Simulation summary

the MoPt2-type VPt2(001) surface (space group #71) (thickness t = 8.4 Å) was studied in rev-vdW-DF2, where its DOS within ~0.2 eV of E_F equals 1.277 states/eV per atom.

Within GGA-PBE, a neutral sulfur-on-tin antisite (SSn) (next to 3 S and 3 Se) in a sheet of Sn2PtS3Se3 (27-atom supercell) (remark: doubtful) is found to have a VBM depth below vacuum of 5.66 eV.

In2AlGa2As5 (space group P1) was studied in MACE-MPA-0 (machine-learned potential), where its formation energy from the elements equals -0.32 eV/atom.

Within r2SCAN+rVV10, the LaMnAs(100) surface (space group #129) (thickness t = 4.0 Å) is found to have a computed E_gap of 0.00 eV.

the t-lanthanum niobate(001) surface (thickness t = 5.9 Å) was studied in GGA-PBEsol, where its VBM depth below vacuum equals 6.62 eV.

The (010) surface of SnGeSi (space group Cm) (4.2 Å film, hydrogen-capped) was studied in GGA-PBE, where its VBM depth below vacuum equals 5.00 eV.

Within GGA-PBE, the ordered Hf0.5Ti0.5Si(100) surface (space group #31) (thickness t = 3.7 Å) is found to have a workfunction of 4.23 eV.

the InGa2Sb3(11-20) surface (space group #156) (thickness t = 8.8 Å) was studied in revPBE+D3, where its conduction band minimum below the vacuum level equals 3.60 eV.